DFT results

[rev-vdW-DF2] hexagonal Mo2WNbSe8 in P-6m2, neutral W_{Se} defect (site 4 of 4), 36-atom cell, from the pure elements: energy of formation = 5.34 eV
[DFT-r2SCAN] elemental silver, neutral Vac_{Ag} defect, 27-atom cell, from the pure elements (remark: doubtful): energy of formation = 0.72 eV; vs experiment: Ag (Fm-3m): vacancy formation energy = 1.1 eV (monovacancy)
[PET-OMat-S (machine-learned potential)] trigonal ordered In0.5Al0.5N in P3m1, neutral N_{i} defect, 36-atom cell, from the pure elements: energy of formation = 2.80 eV
[MACE-MPA-0 (machine-learned potential)] MgZn3Te4 in P-43m, neutral Zn-on-Mg antisite, 32-atom cell, from the pure elements: energy of formation = 0.68 eV